Simulation summary

compound, symmetry, system, method, remark, result
orthorhombic nickel silicide (Ni2Si), Pnma, "carbon atoms inserted at random interstitial positions, c = 6.2/100 per lattice site, no phonons, direction-averaged", LDA + Kubo-Greenwood on PBEsol geometries, not checked against measurements, electrical resistivity in the T → 0 limit 72.7 μΩ cm; concentration-normalised residual resistivity of the defects 12 μΩ cm per % of sites
Ir, Fm-3m, "randomly placed Ge atoms on Ir sites, 2.9 per 100 lattice sites, atoms at rest, averaged over directions", LDA + Kubo-Greenwood on PBEsol geometries, -, electrical resistivity in the T → 0 limit 12.2 μΩ cm; concentration-normalised residual resistivity of the defects 4.2 μΩ cm per % of sites
RuAl, Pm-3m, "randomly placed Ta atoms on Al sites, 2.8 per 100 lattice sites, or 6% of the Al sites, atoms at rest, averaged over directions", PBEsol + Kubo-Greenwood, -, electrical resistivity in the T → 0 limit 11.4 μΩ cm; concentration-normalised residual resistivity of the defects 4.0 μΩ cm per % of sites
cubic Mo, Im-3m, "randomly distributed substitutional Sn on Mo sites, c = 12.0/100 per lattice site, no phonons, direction-averaged", LDA + Kubo-Greenwood on PBEsol geometries, -, electrical resistivity in the T → 0 limit 96.9 μΩ cm; concentration-normalised residual resistivity of the defects 8.1 μΩ cm per % of sites
Rh, Fm-3m, "randomly placed Nb atoms on Rh sites, 12.0 per 100 lattice sites, atoms at rest, averaged over directions", LDA + Kubo-Greenwood on PBEsol geometries, -, electrical resistivity in the T → 0 limit 32.0 μΩ cm; concentration-normalised residual resistivity of the defects 2.7 μΩ cm per % of sites
W, Im-3m, "randomly placed Nb atoms on W sites, 6.0 per 100 lattice sites, atoms at rest, averaged over directions", r2SCAN + Kubo-Greenwood on PBEsol geometries, "the extrapolation to zero broadening is over 20% unsure; spin-orbit coupling, which is left out, would probably raise it", electrical resistivity in the T → 0 limit 1.5 μΩ cm; concentration-normalised residual resistivity of the defects 0.25 μΩ cm per % of sites
TaC, Fm-3m, "randomly placed F atoms on C sites, 12.0 per 100 lattice sites, or 24% of the C sites, atoms at rest, averaged over directions", r2SCAN + Kubo-Greenwood on PBEsol geometries, the lattice partly rebuilt itself on relaxing, electrical resistivity in the T → 0 limit 150 μΩ cm; concentration-normalised residual resistivity of the defects 12 μΩ cm per % of sites
Ta, Im-3m, "randomly placed Sb atoms on Ta sites, 3.0 per 100 lattice sites, atoms at rest, averaged over directions", PBEsol + Kubo-Greenwood, -, electrical resistivity in the T → 0 limit 20.1 μΩ cm; concentration-normalised residual resistivity of the defects 6.7 μΩ cm per % of sites
amorphous Ru36Al54N10, -, "melt-quenched, atoms at rest", LDA + Kubo-Greenwood on PBEsol geometries, "the same calculation in r2SCAN missed its lab check on glasses; the true value may be far higher, owing to localization; a learned potential made the glass", resistivity at 0 K 316 μΩ cm
RhAl, Pm-3m, "randomly placed Ti atoms on Al sites, 11.8 per 100 lattice sites, or 24% of the Al sites, atoms at rest, averaged over directions", LDA + Kubo-Greenwood on PBEsol geometries, -, electrical resistivity in the T → 0 limit 96.7 μΩ cm; concentration-normalised residual resistivity of the defects 8.2 μΩ cm per % of sites
tetragonal intermetallic Al3Ti, I4/mmm, "carbon atoms inserted at random interstitial positions, tetragonal D022, 6.2 defects for every 100 host lattice sites, static atoms, orientationally averaged", r2SCAN + Kubo-Greenwood on PBEsol geometries, not checked against measurements; the extrapolation to zero broadening is over 20% unsure, electrical resistivity in the T → 0 limit 55.7 μΩ cm; concentration-normalised residual resistivity of the defects 8.9 μΩ cm per % of sites
cubic intermetallic NiAl, Pm-3m, "randomly distributed substitutional Zn on Al sites, 6.1 defects per 100 lattice sites, i.e. 12% of the Al sublattice, static lattice, directionally averaged", LDA + Kubo-Greenwood on PBEsol geometries, -, electrical resistivity in the T → 0 limit 2.5 μΩ cm; concentration-normalised residual resistivity of the defects 0.41 μΩ cm per % of sites